NaTe (space group P21/c) by r2SCAN+rVV10 → volume per atom 29.0 A^3/atom
La2Bi4Te7F4 (space group R-3m) by r2SCAN+rVV10 → volumetric mass density 7.31 g/cm³, formation energy with respect to competing phases 16 meV/atom, cohesion energy 4.10 eV/atom
ZnNiS2 (space group Pc) by r2SCAN+rVV10 → maximum magnetic moment on an individual atom 1.32 μ_B, magnetization 0.00 T, ferromagnetic stabilization energy relative to the lowest competing magnetic order -34.9 meV per magnetic atom
Mn5SiB2 (space group I4/mcm) by GGA-PBE → volume per atom 9.9 A^3/atom
Sn (space group Pmma) by r²SCAN → volumetric mass density 5.26 g/cm³, cohesion energy 3.18 eV/atom, density of states at the Fermi level 0.017 per eV per atom; vs lab value: Sn (phase not stated): density 7.3 g/cm³ (293 K, higher of two allotrope values), cohesive energy 301 kJ/mol (atomization enthalpy at 0 K)
BaHg(CO3)2 (space group P21/c) by r²SCAN → volumetric mass density 4.83 g/cm³, cohesion energy 5.21 eV/atom
Mn2ZnSb2 (space group P42/nmc) by r2SCAN+rVV10 → volume per atom 24.3 A^3/atom
TiMnPd2 (space group I4/mmm) by r²SCAN → maximum magnetic moment on an individual atom 4.03 μ_B, magnetization 0.00 T, magnitude of the spin polarization at the Fermi level 0.0 %, ferromagnetic stabilization energy relative to the lowest competing magnetic order -28 meV per magnetic atom
LiCa3CCl3 (space group Pm-3m) by r2SCAN+rVV10 → magnetization M 0.00 μ_B/atom
Th2Ta2Fe15 (space group R-3m) by r²SCAN → formation energy from the elements 0.02 eV/atom
D019 VCo3 (space group P63/mmc) by GGA-PBE → volumetric mass density 8.73 g/cm³, formation energy with respect to competing phases 8 meV/atom, cohesion energy 5.29 eV/atom, density of states at the Fermi level 0.79 per eV per atom
TaRuSi (space group Ima2) by GGA-PBE → magnetization M 0.00 μ_B/atom